First-principles data

PBEsol predicts that Sc<sub>3</sub>ZnAlIn (#139) has a volume per atom of 19.5 Å³/atom. MACE-MPA-0 (machine-learned potential) gives Nb<sub>2</sub>V<sub>2</sub>GeSi (#99) a volume per atom of 15.0 Å³/atom. optB86b-vdW gives Zr<sub>4</sub>SnC<sub>2</sub>Se (#187) a volume per atom of 17.1 Å³/atom. HSE06 predicts that NbVAu2 (P4/mmm) (+0.75% biaxial strain in the (110) plane) has a volume per atom of 16.3 Å³/atom.